formula & symmetry & functional & average Sn-site bond length (7 nearest neighbors) [Å] \\
\hline
SnSi4O9 & C2 & HSE06 hybrid DFT & 2.593 \\
HfSn₃O₈ & No. 3 & r2SCAN meta-GGA & 2.244 \\